PBEsol on HSE06 geometries gives Mg on Al's site next to Mg on Al's site in wurtzite AlN (space group P63mc) (charge -1, spin 1/2, about Cs symmetry, nucleus: N with 2 Al at 1.86 Å and 2 Mg at 2.07 to 2.14 Å, with the most spin) an a_iso(¹⁴N) of 9.99 MHz, a ¹⁴N anisotropic hyperfine constant b (A∥ = a + 2b) of 23.2 MHz, a ¹⁴N NQCC of 3.98 MHz and a net unpaired spin inside the atomic Voronoi polyhedron of 0.503 electrons.